Calculated properties

r2SCAN meta-GGA predicts that Sb3Se2 in R-3m (-3.6% biaxial strain in the (0001) plane) (remark: doubtful) has an energy relative to the unstrained cell of 16.83 meV/atom.
CHGNet 0.3.0 (machine-learned potential) gives NiCuSb2 in P-3m1 ((11-20) in-plane biaxial strain of +1%) an energy relative to the unstrained cell of 0.746 meV/atom and a mean in-plane stress, positive in tension of 0.714 GPa.
DFT (PBEsol) predicts that Ba2TlTaO6 in Fm-3m (uniaxial strain ∥ [001]: -0.8%) has an energy relative to the unstrained cell of 0.543 meV/atom and a uniaxial stress, positive in tension of -1.484 GPa.
DFT (PBEsol) predicts that ordered In0.25Al0.75Sb0.5As0.5 in Cm ((010) in-plane biaxial strain of +1.6%, no out-of-plane cell relaxation) has an energy relative to the unstrained cell of 5.668 meV/atom and a mean in-plane stress, positive in tension of 2.038 GPa.
r2SCAN meta-GGA predicts that Cu3TaS3Te in R3m (applied [0001]–[1-100] shear of +1.12%) has an energy relative to the unstrained cell of 0.287 meV/atom and a shear stress of 0.372 GPa.
DFT-LDA gives BeZn3Te4 in P-4m2 (+2.4% biaxial strain in the (100) plane) an energy relative to the unstrained cell of 9.853 meV/atom and a mean in-plane stress, positive in tension of 2.574 GPa.
rigid-ion Morse (force field) gives Mg2ZnO3 in I4/mmm (-1.2% uniaxial strain along [110]) an energy relative to the unstrained cell of 1.082 meV/atom and a uniaxial stress, positive in tension of -3.150 GPa.
PET-OMat-S (machine-learned potential) predicts that Sn2GePb5 in Pm ((001) in-plane biaxial strain of +1.5%) has an energy relative to the unstrained cell of 2.955 meV/atom and a mean in-plane stress, positive in tension of 0.810 GPa.